compound	system	functional	remark	reaction energy before product desorption, relative to the separated reactants [eV]
bare (0001) face of ruthenium	reaction CoCp2 → C10H9Co* + H* (by C-H scission; CoCp2 = bis(cyclopentadienyl)cobalt) at a full inhibitor layer of (dimethylamino)trimethylsilane (bound by SiMe3(NMe2) → SiC5H14N* + ½ H2; 1.9 per nm²), 1.57 nm² periodic slab model	rev-vdW-DF2//r²SCAN+rVV10	not checked against measurements; the inhibitors move aside, over an unknown barrier	-0.79